DFT results

* a-InGaO (In:Ga = 1:5), Ga atom (with a share of the trapped electrons; neighbours O at 1.89, 1.90 and 2.03 Å; nearest metal In at 2.62 Å; 2.48 Å from the defect) at interstitial H (charge -1; as a hydroxyl; nearest metals Ga at 2.5 Å, Ga at 2.5 Å, Ga at 2.6 Å, Ga at 2.6 Å and Ga at 3.0 Å): LAK ΔSCF on r2SCAN geometries (remark: not checked against measurements; a learned potential made the glass; metals trap two of the electrons, and in HSE06 such forms are almost never as stable as charge +1; without the cell's charged background, about 0.2 eV higher per unit of positive charge) Ga 2p core-level binding energy shift relative to the Ga average in the defect-free film -0.61 eV
* a-GaZnO (Ga:Zn = 5:1), Ga atom (with a share of the trapped electrons; neighbours O at 1.90, 1.91 and 1.97 Å; nearest metal Zn at 2.46 Å; 2.39 Å from the defect) at interstitial H (charge -1; as a hydroxyl; nearest metals Ga at 2.4 Å, Ga at 2.5 Å, Zn at 2.8 Å, Ga at 2.9 Å and Ga at 3.0 Å): r2SCAN ΔSCF (remark: not checked against measurements; a learned potential made the glass; metals trap two of the electrons; includes a lasting rearrangement of the glass; without the cell's charged background, about 0.2 eV higher per unit of positive charge) Ga 2p core-level binding energy shift relative to the Ga average in the defect-free film -0.75 eV